DFT results

We ran PBE0-D3(BJ)//ωB97X-D3(BJ) on the gas-phase ion-pair formation e⁻ + Zr(MeCp)2Me(OMe) → Zr(MeCp)2(OMe)⁺ + CH3⁻ + e⁻ (remark: not checked against measurements) and found that its Eth (thermochemical, 0 K) is 7.89 eV.
We ran PBE0-D3(BJ)//ωB97X-D3(BJ) on the gas-phase ion-pair formation e⁻ + InCl3(PH3) → InCl3⁻ + PH3⁺ + e⁻ (remark: not checked against measurements) and found that its Eth (thermochemical, 0 K) is 8.01 eV.
When gas-phase negative ion formation via e⁻ + Mg(SiH3)Cl → Mg(SiH3) + Cl⁻ is calculated with ωB97M-V//ωB97X-D3(BJ) (remark: not checked against measurements), the Eth (thermochemical, 0 K) is 1.32 eV.
We ran PBE0-D3(BJ)//ωB97X-D3(BJ) on the gas-phase dissociative ionization e⁻ + GaMe2Et → GaMe2⁺ + C2H5 + 2 e⁻ (remark: not checked against measurements) and found that its Eth (thermochemical, 0 K) is 8.79 eV.
We ran r²SCAN-D4//ωB97X-D3(BJ) on the gas-phase dissociative electron attachment e⁻ + Se(NMe2)(OH) → Se(NMe2) + OH⁻ (remark: not checked against measurements) and found that its Eth (thermochemical, 0 K) is 0.85 eV.
We ran r²SCAN-D4//ωB97X-D3(BJ) on the gas-phase ion-pair formation e⁻ + CH3C≡CH → CH2C≡CH⁺ + H⁻ + e⁻ (parent molecule: propyne) (remark: not checked against measurements) and found that its Eth (thermochemical, 0 K) is 11.72 eV.
We ran PBE0-D3(BJ)//ωB97X-D3(BJ) on the gas-phase dissociative ionization e⁻ + SCl2 → SCl⁺ + Cl + 2 e⁻ (remark: not checked against measurements) and found that its Eth (thermochemical, 0 K) is 12.13 eV.
We ran ωB97M-V//ωB97X-D3(BJ) on the gas-phase dissociative ionization e⁻ + SiMe3(dmp) → SiMe3 + dmp⁺ (rearranged) + 2 e⁻ (dmp: 3-dimethylaminopropyl) (remark: not checked against measurements) and found that its Eth (thermochemical, 0 K) is 8.83 eV.
When the gas-phase electron-impact dissociative ionization BBrI + e⁻ → Br⁺ + BI + 2e⁻ is calculated with CCSD(T)//ωB97X-D3(BJ) (remark: not checked against measurements), the Eth (thermochemical, 0 K) is 14.46 eV.
When the gas-phase ion-pair formation e⁻ + Ni(MeCp)(OH) → Ni(MeCp)⁺ + OH⁻ + e⁻ is calculated with B2GP-PLYP-D3(BJ)//ωB97X-D3(BJ) (remark: not checked against measurements; a ground state's spin is unsure), the Eth (thermochemical, 0 K) is 9.03 eV.
When the gas-phase dissociative ionization e⁻ + SiH2(NHtBu) → SiH(NHtBu)⁺ + H + 2 e⁻ is calculated with CCSD(T)//ωB97X-D3(BJ) (remark: not checked against measurements), the Eth (thermochemical, 0 K) is 10.09 eV.
We ran PBE0-D3(BJ)//ωB97X-D3(BJ) on dissociative electron attachment to gas-phase SnF3(OH) producing SnF3⁻ and OH (remark: not checked against measurements) and found that its Eth (thermochemical, 0 K) is -0.55 eV.
We ran B2GP-PLYP-D3(BJ)//ωB97X-D3(BJ) on Cl-atom loss on electron ionization of gaseous CrCl3 (products: CrCl2⁺ + Cl + 2 e⁻) (remark: not checked against measurements) and found that its Eth (thermochemical, 0 K) is 12.52 eV.
We ran PBE0-D3(BJ)//ωB97X-D3(BJ) on electron attachment to an isolated GeH2(NH2)2 molecule with dissociation into neutral GeH2(NH2) and the NH2⁻ anion (remark: not checked against measurements) and found that its Eth (thermochemical, 0 K) is 2.91 eV.
We ran r²SCAN-D4//ωB97X-D3(BJ) on the electron-impact fragmentation of VO(OH) gas into the cation V(OH)⁺ and the atomic anion O⁻ (remark: not checked against measurements) and found that its Eth (thermochemical, 0 K) is 11.88 eV.
We ran PBE0-D3(BJ)//ωB97X-D3(BJ) on the gas-phase dissociative ionization e⁻ + Co(CO)2(NO)(NCMe) → Co(CO)2(NCMe) + NO⁺ + 2 e⁻ (NCMe: acetonitrile) (remark: not checked against measurements) and found that its Eth (thermochemical, 0 K) is 11.41 eV.
We ran ωB97M-V//ωB97X-D3(BJ) on the electron-impact fragmentation of VO2Cl gas into the cation VOCl⁺ and the atomic anion O⁻ (remark: not checked against measurements; unsure, as CCSD(T) disagrees) and found that its Eth (thermochemical, 0 K) is 12.38 eV.
We ran CCSD(T)//ωB97X-D3(BJ) on the gas-phase dissociative ionization e⁻ + SiF2Cl → SiF2⁺ + Cl + 2 e⁻ (remark: not checked against measurements) and found that its Eth (thermochemical, 0 K) is 13.35 eV.
When the gas-phase electron-impact dissociative ionization SnH3(SiH3) + e⁻ → H⁺ + SnH2(SiH3) + 2e⁻ is calculated with CCSD(T)//ωB97X-D3(BJ) (remark: not checked against measurements), the Eth (thermochemical, 0 K) is 16.75 eV.
We ran B2GP-PLYP-D3(BJ)//ωB97X-D3(BJ) on the gas-phase electron-impact dissociative ionization SiF2I2 + e⁻ → F⁺ + SiFI2 + 2e⁻ (remark: not checked against measurements) and found that its Eth (thermochemical, 0 K) is 23.73 eV.
When the gas-phase dissociative electron attachment e⁻ + Ta(O)H2 → Ta(O)H + H⁻ is calculated with ωB97M-V//ωB97X-D3(BJ) (remark: not checked against measurements; a ground state's spin is unsure), the Eth (thermochemical, 0 K) is 2.56 eV.
We ran B2GP-PLYP-D3(BJ)//ωB97X-D3(BJ) on the gas-phase dissociative ionization e⁻ + SiCl2(thf) → SiCl2⁺ + THF + 2 e⁻ (thf: tetrahydrofuran) (remark: not checked against measurements) and found that its Eth (thermochemical, 0 K) is 10.34 eV.
We ran B2GP-PLYP-D3(BJ)//ωB97X-D3(BJ) on the gas-phase dissociative electron attachment e⁻ + RhCp(N2) → Rh(N2)⁻ + Cp (remark: not checked against measurements; a ground state's spin is unsure) and found that its Eth (thermochemical, 0 K) is 1.96 eV.
We ran ωB97M-V//ωB97X-D3(BJ) on dissociative electron attachment to gas-phase BCl2(NSi2H6) producing BCl2⁻ and NSi2H6 (remark: not checked against measurements) and found that its Eth (thermochemical, 0 K) is 4.48 eV.